| Crystal | Space group | System | Functional | Remark | Lowest principal value of the saddle's elastic dipole less the ground state's orientation average (positive if it expands the crystal) [eV] | Middle principal value of the saddle's elastic dipole less the ground state's orientation average (positive if it expands the crystal) [eV] | Highest principal value of the saddle's elastic dipole less the ground state's orientation average (positive if it expands the crystal) [eV] |
|---|---|---|---|---|---|---|---|
| Ni | Fm-3m | Pd migration by the vacancy mechanism, path: the lowest for long-range travel, on Ni's site, paired with a vacancy of Ni | DFT (PBEsol) | a rival form or path lies close; the same calculation in RPBE missed its lab check | -4.6 | 1.4 | 7.9 |